DFT results

## intermediate in the gas-phase ligand-exchange reaction TaF5 + AlI3 → TaF4I + AlFI2, singlet, with both the old and the new bonds
r2SCAN-D4//ωB97X-D3(BJ) results
remark: not checked against measurements
H(298 K) − ΣH(free reactants, 298 K): -103.2 kJ mol⁻¹

## product-side complex on the gas-phase ligand-exchange pathway from NbF5 + AlH(CH3)2 to NbHF4 + Al(CH3)2F, singlet
ωB97M-V//ωB97X-D3(BJ) results
remark: not checked against measurements
H(298 K) − ΣH(free reactants, 298 K): -157.4 kJ mol⁻¹